Calculated properties

| Compound | Space group | Case | Functional | Atomic volume [Å³/atom] |
|---|---|---|---|---|
| TiTaN | Cmmm | - | DFT (PBE) | 13.0 |
| Mo2TeSSe2 | R3m | 1/1 SL | optB88-vdW | 22.1 |
| Ag4CoCuSn2 | Pm | 2/2 SL | DFT (PBEsol) | 16.6 |
| AlInMnNi | P4/mmm | 2/2 SL | PET-OMat-S (machine-learned potential) | 14.4 |